vdW-DF-cx predicts that Ga1 Ir1 Ru1 V1(110) (F-43m, No. 216) (4.2 Å slab) has a magnetization M of 0.00 μB per atom.
AM05 predicts that a neutral Sn-on-Ge antisite (site 5 of 5) in SnSi4Ge5 (Imm2) (30-atom cell, from the pure elements) (remark: doubtful: it includes the strain energy of another functional's geometry) has a defect formation enthalpy ΔH_f of 0.33 eV.